| formula | space group | method | remark | highest Γ-point phonon frequency [1/cm] |
|---|---|---|---|---|
| ordered In$_{0.5}$Sc$_{0.5}$BN$_2$ | I-42m | DFT (PBEsol) | without LO-TO splitting | 852 |